Simulation summary

rev-vdW-DF2 predicts that surface Al(CH3)2Cl splitting into Al(CH3)Cl and CH3, all adsorbed, on Al/Ir-terminated IrAl(110) precovered with 2.9 PF3 per nm² (1.02 nm² surface supercell) (remark: the saddle has no imaginary mode on a rigid slab) has a r(Al···C) of the scissile bond in the transition structure of 3.90 Å, a transition-state net Bader charge of the adsorbate of 0.23 e and a zero-point energy correction to the forward activation energy of -0.07 eV.

rev-vdW-DF2 gives the reaction Al(Me-amd)(C2H5)2* → Al(Me-amd)(C2H5)* + C2H5* on Al-terminated NiAl(100) (Me-amd: N,N'-dimethylacetamidinate) a r(Al···C) of the scissile bond in the transition structure of 3.59 Å, a transition-state imaginary-mode wavenumber with immobile slab atoms, sign dropped of 66 cm⁻¹ and a zero-point energy correction to the forward activation energy of -0.04 eV.

rev-vdW-DF2 predicts that the reaction Al(CH3)2Cl* → Al(CH3)Cl* + CH3* on Al/Sc-terminated Al3Sc(111) precovered with 10.3 Sc per nm² (1.16 nm² cell) (remark: the barrier may be too high, as the path starts above the reactants' lowest state) has a r(Al···C) of the scissile bond in the transition structure of 2.48 Å, a transition-state imaginary-mode wavenumber with immobile slab atoms, sign dropped of 133 cm⁻¹, a transition-state net Bader charge of the adsorbate of -1.88 e and a zero-point energy correction to the forward activation energy of -0.06 eV.

rev-vdW-DF2 predicts that Al(Me-amd)(CH3)2* → Al(Me-amd)(CH3)* + CH3* on the Al/Ru-terminated RuAl(110) surface (Me-amd: N,N'-dimethylacetamidinate) has a r(Al···C) of the scissile bond in the transition structure of 2.44 Å, a transition-state imaginary-mode wavenumber with immobile slab atoms, sign dropped of 94 cm⁻¹, a transition-state net Bader charge of the adsorbate of 0.04 e and a zero-point energy correction to the forward activation energy of -0.04 eV.